Be-doped InAlP2 (P-4m2, 1.4×10²¹ cm⁻³, 12.5% of Al sites substituted), ordered alloy, neutral dopants in a periodic supercell, undoped r2SCAN lattice parameters, without SOC by DFT-r2SCAN (remark: the same calculation in HSE06 missed its lab check) => optical hole mass with E_F shifted rigidly in the undoped host bands to give the same hole count 0.694 m_e, unscreened Drude plasma frequency of the pure host with equivalent rigid-band hole doping 1.64 eV